Simulation summary

At the HSE06 level, Na2LiNbS4 in I-4 shows a theoretical least direct gap of 3.55 eV.